Computed values

Formula  System  Functional  Remark  Result
reaction NiCp2* → Ni(Cp)* + (Cp)* on Ni/Si-terminated NiSi(111) precovered with 3.9 I per nm²  surface cell area 1.54 nm²  optB88-vdW//rev-vdW-DF2  the same calculation in rev-vdW-DF2 missed its lab check on clean surfaces' barriers; the layer rearranges into a higher form than its reference, and a lower one may exist; DFT didn't follow the whole path; the clean surface's value is doubtful  energy of the transition state less that on the clean surface, both relative to the gas 0.24 eV
layered hexagonal (held flat) AlN with Y on 8.33% of the cation sites  clamped to the wurtzite phase's (0001) plane at 0% biaxial strain, one quasi-random Al44Y4N48 cell  LDA  the same calculation in HSE06 missed its lab check  calculated band gap (counting any defect levels) 2.55 eV